At the LAK ΔSCF on r2SCAN geometries level, a Ga atom (neighbours O at 1.85, 1.93, 1.93, 1.96 and 2.09 Å; nearest metal Zn at 3.04 Å; 2.68 Å from the defect) at interstitial H (charge +1; as a hydroxyl; nearest metals In at 2.5 Å, Ga at 2.6 Å, Ga at 2.7 Å, Zn at 2.7 Å and In at 3.0 Å) in a-InGaZnO4 (remark: not checked against measurements; a learned potential made the glass; without the cell's charged background, about 0.2 eV higher per unit of positive charge) shows a core-level Ga 2p binding-energy shift (relative to its element's mean in the defect-free film) of -0.10 eV.